Computed values

PBEsol predicts that the (111) surface of UN2 [Fm-3m] (15.1 Å film) has a conduction band minimum below the vacuum level of 4.67 eV. r2SCAN gives orthorhombic CdHg$_2$Se$_2$Te (110) [Cmc2$_1$] (6.6 Å thin film) an avg. NN distance r$_{NN}$ of 2.642 angstrom, a geometric slab thickness excluding atomic radii of 5.072 angstrom and a separation of the closest pair of atoms of 2.599 angstrom. PET-OMat-S (machine-learned potential) gives tetragonal Ba$_2$Zn [I4/mmm] an enthalpy of formation of -0.14 eV per atom. PBEsol gives a neutral vacant Nb site (VNb) in tetragonal TiNbNi$_2$Si$_4$ [P4mm] (cell size N$_{atoms}$ = 32) a DOS within ~0.4 eV of E$_F$ of 0.612 states/eV per atom.